DFT-r2SCAN predicts that palmierite-type Ba3Nb2O8 has a strain at the best match to 4H-SiC(0001) that keeps its symmetry of 1.6 %, a smallest cell that fits 4H-SiC(0001) within 2% of 33 Å², a strain at the best simple match to 4H-SiC(0001) that keeps its symmetry of 1.6 % and a strain at the best simple match to 4H-SiC(0001) of 1.6 %. DFT-r2SCAN gives double perovskite Ba2InTaO6 a strain at the best match to 4H-SiC(0001) that keeps its symmetry of 4.8 %, a smallest cell that fits 4H-SiC(0001) within 2% of 172 Å², a strain at the best simple match to 4H-SiC(0001) that keeps its symmetry of 4.8 % and a strain at the best simple match to 4H-SiC(0001) of 4.8 %.